First-principles data

compound  symmetry  case  functional  remark  result
aqueous cleavage of the Ge-Ge bond of GeH2(GeH3)-GeH3 (a cluster model of germanium) by water (helped by ethylenediamine)  -  microsolvated by 3 additional H2O, c(etchant) = 1 mol/L, direct path without an adduct  ωB97M-V/C-PCM//B3LYP-D4  this method missed its lab check  ΔG of the reactant complex vs. separated reactants (25 °C) 39.1 kJ mol⁻¹; ΔG(INT) relative to isolated reactants (bond cleaved, new group on central atom, T = 25 °C) 110.1 kJ mol⁻¹; relative Gibbs energy of TS2 (hydrogen transfer, 25 °C, separated reactants as zero) 131.7 kJ mol⁻¹; free energy of the product complex with respect to the isolated reactants at 25 °C 49.7 kJ mol⁻¹
Si0.5Ge0.5(100)-(2×1), with one H on each dimer atom versus amorphous SiO2 with 4.1 OH per nm²  -  initial uptake of tricarbonyl(trimethylenemethane)ruthenium after the inhibitor (dimethylamino)trimethylsilane (100 Pa; a full layer wherever it stays), gas-phase precursor at a pressure of 10 Pa  transition-state theory on optB88-vdW//r²SCAN+rVV10 (no better than guessing on published processes)  r2SCAN+rVV10 missed its lab check on sticking probabilities; first steps on ideal surfaces, not a film's selectivity; one patch of a glass that a learned potential made; the limits are for a further step that takes 1 s or no time; the reference surface relaxed to a lower form; the slab has a lower form; this approach missed its lab check on selectivity; uptake on H-terminated SiGe is rough; uptake on SiO2 is rough  low end of the range for log10 of the rate of uptake on H-capped SiGe normalised to that on SiO2 at 150 °C 16.0; low end of the range for log10 of the rate of uptake on H-capped SiGe normalised to that on SiO2 at 250 °C 13.1; upper limit at 150 °C of the common logarithm of the rate of uptake on SiGe with H termination normalised to that on SiO2 20.5; upper limit at 250 °C of the common logarithm of the rate of uptake on SiGe with H termination normalised to that on SiO2 17.8
gaseous Pd(allyl)H  -  name: (allyl)hydridopalladium  ωB97M-V//ωB97X-D3(BJ)  -  Pd 4d contribution to the orbital from which the electron is removed in vertical ionisation 32 %; H 1s contribution to the orbital from which the electron is removed in vertical ionisation 31 %; C 2p contribution to the orbital from which the electron is removed in vertical ionisation 28 %; Pd 5s contribution to the orbital from which the electron is removed in vertical ionisation 4 %; r_rms of the orbital vacated on vertical ionisation 1.8 Å
CF3 adsorbed on bare α-Al2O3(0001)  -  coverage 0.73 per nm², intact  r²SCAN+rVV10  not checked against measurements  electronic adsorption energy ΔE_ads, exothermic negative -0.45 eV
Si–Br bond scission by HF2⁻(aq) in the Si(SiH3)3–Br cluster representing a halogen-etched Si surface  -  with 3 extra explicit water molecules and 1 M etchant, via an associative route  ωB97M-V/SMD//B3LYP-D4  this method missed its lab check; rough, as its top isn't a saddle  contribution of the gas-phase electronic energy to Δ‡G at T = 25 °C 134.6 kJ mol⁻¹; continuum solvation contribution to the Gibbs energy of activation at 25 °C -71.0 kJ mol⁻¹; ZPE contribution to ΔG‡ at 25 °C -10.3 kJ mol⁻¹; thermal enthalpy contribution to ΔG‡ at 25 °C 5.4 kJ mol⁻¹; −TΔS contribution to ΔG‡ at 25 °C -9.5 kJ mol⁻¹
a-InGaZnO4 (cooling rate 3 K/ps)  -  O atom (bonded to 1 In, 2 Ga and 1 Zn; 3.18 Å from the defect) at interstitial H (charge +1; as a hydroxyl; nearest metals Zn at 2.3 Å, In at 2.7 Å, In at 2.7 Å, In at 2.8 Å and Zn at 3.0 Å)  r2SCAN meta-GGA  such values missed their lab check; a learned potential made the glass  C_Q (e²qQ/h) of ¹⁷O 3.43 MHz; EFG asymmetry parameter η 0.33
reaction of NbI5 with HCl to form NbClI4 and HI in the gas phase  -  -  ωB97X-D3(BJ)  -  Nb–I bond distance (reacting bond, first reactant) 2.60 Å; Mayer bond order of the reacting Nb-I bond in the first reactant 1.27; Hirshfeld stockholder charge of the first reactant's niobium atom 0.46 e; reacting H-Cl bond distance in reactant 2 1.28 Å; BO_Mayer(H–Cl) of the reacting bond in reactant 2 0.99
O at the Σ13 (320)[001] symmetric tilt grain boundary in fcc Cu  -  1.45 solute atoms per nm²  DFT (PBEsol)  the same calculation in r2SCAN missed its lab check  lowest segregation energy E_seg,min with respect to the most stable solute site in bulk Cu (negative if bound) -1.16 eV
gas-phase fragmentation of the VBr anion to Br⁻ and neutral V  -  -  ωB97M-V//ωB97X-D3(BJ)  not checked against measurements; a ground state's spin is unsure  E_diss at 0 K 1.58 eV
Mg-Hf co-doped wurtzite GaN with 25% Mg and 25% Hf on the cation sites  -  zero stress, one Ga24Mg12Hf12N48 SQS supercell, best unconstrained minimum-energy path found for switching 48 f.u.  HSE06 on r²SCAN+rVV10 geometries  -  computed band gap Eg (at the transition state) 2.8 eV
cubic NiAl (nickel monoaluminide)  #221  free-standing (111) slab, 1.07 nm thick,, 13 atomic layers, Al-terminated on both sides, ordered H adlayer of 7.1 atoms/nm² on the top surface  RPBE on rescaled r²SCAN geometries  -  density of states at the Fermi energy per conductor atom 0.636 states/(eV atom)
Nb  Im-3m  free-standing 0.66 nm thick (100) film, 4 atomic layers  RPBE on rescaled r²SCAN geometries  not checked against measurements  energy per atom relative to the bulk crystal at 0 K 0.822 eV/atom; (E − E_bulk)/A at 0 K (A the nominal surface area) 2.36 J m⁻²